First-principles data

InGaAl4Sb4As2 in Cm, #8 by r2SCAN+D3(BJ) (remark: doubtful: it includes the strain energy of another functional's geometry) -> formation energy from the elements -0.29 eV per atom
YPd2Zn4 in P4_2/mnm, #136 by PBEsol -> formation energy from the elements -0.54 eV per atom
Cu3AgO4 in Pmmm, #47 by HSE06 (remark: doubtful: it includes the strain energy of another functional's geometry) -> formation energy from the elements -0.24 eV per atom
lead dioxide (PbO2) in Pnma, #62 by HSE06 (remark: doubtful: it includes the strain energy of another functional's geometry) -> formation energy from the elements -0.65 eV per atom; vs expt.: PbO2 (plattnerite, P42/mnm): formation enthalpy = -277.4 kJ/mol (298.15 K)